formula; symmetry; case; expt.; functional; remark; result
VZrSiGe; Pmm2, no. 25; -; -; LDA; -; atomic volume 15.6 Å^3/atom
magnesium oxide MgO; R-3m, no. 166; -; MgO (Fm-3m): formation enthalpy -601.7 kJ/mol, or -3.1181 eV/atom (298.15 K, coarse-grained); MACE-MPA-0 (machine-learned potential); -; ΔHf -2.78 eV atom⁻¹
cubic CdRbF3; -; -; -; r²SCAN; -; "lowest q = 0 optical phonon frequency ν_opt (minus sign if imaginary) 68.67 cm-1; mean clamped-ion dielectric constant 2.302; isotropically averaged refractive index n(λ → ∞) 1.517; birefringence (ne − no) 0.000"
lanthanum vanadium germanide LaVGe4; F222, no. 22; -; -; PBEsol; -; "ρ 7.004 g/cm³; average nearest-neighbor distance 2.760 Å; cell length a 5.406 Å; cell parameter along the b axis 8.925 Å; unit-cell edge length c 9.442 Å; mean distance between the lanthanum site and the 10 closest atoms 2.974 Å"
half-Heusler BiCuMg; -; +2.25% biaxial strain in (110), no Poisson relaxation; -; PW91; -; "N(E) within ~0.2 eV of EF 0.207 states/eV per atom; avg. Fermi velocity vF 7.501 10⁵ m/s"
HfV4CN4; R3m, no. 160; -; -; GFN1-xTB (tight binding); doubtful: it relaxed to a cell whose proportions differ from the given one's by over 8%; "Voigt–Reuss–Hill shear modulus 95.27 GPa; Young's modulus (Voigt–Reuss–Hill average) 245.6 GPa; stiffness matrix element C11 365.5 GPa; stiffness matrix element C12 184.0 GPa; stiffness matrix element C13 97.95 GPa; stiffness matrix element C33 291.8 GPa"
indium nitride InN; -; under uniaxial strain of +0.75% in the [1-100] direction; -; GFN1-xTB (tight binding); -; lowest q = 0 optical phonon frequency ν_opt (minus sign if imaginary) 67.70 cm-1
barium platinum phosphide BaPtP; P2_13, no. 198; -; -; PBE; doubtful: it includes the strain energy of another functional's geometry; ΔHf -1.08 eV atom⁻¹